| Crystal | Symmetry | System | Theory | Average volume per atom [Å^3/atom] |
|---|---|---|---|---|
| CoRuSi₂Zr₂ | C2/m, no. 12 | - | HSE | 15.2 |
| SnTaTi₂ | P4₂/mmc, no. 131 | - | GGA-PBEsol | 17.7 |
| Mg₂TiO₄ (magnesium orthotitanate) | Imma, no. 74 | at 16 GPa | GGA-PBEsol | 9.8 |
| AsSSc | P4/nmm, no. 129 | - | LAK | 18.7 |
| WPtSe4 | C2/m | - | rev-vdW-DF2 | 21.5 |
| Bi₂CaO₆Ti | R3, no. 146 | at 8 GPa | HSE | 13.0 |
| CuNbSb₃Ta | I2₁2₁2₁, no. 24 | - | PET-OMat-S (machine-learned potential) | 20.1 |
| IrSbTe | P2₁/c, no. 14 | - | PET-MAD-S 1.6 (machine-learned potential) | 23.4 |